CrVTaC₂ in R3m, point defect N_C (next to 3 Ta and 3 V), 1 of 14 replaced by PBEsol -> substitution energy E_sub -1.04 eV
SnNiRhLaSb in Cmme, point defect Ge_Sb, 1 of 6 replaced by PBEsol -> substitution energy E_sub 0.03 eV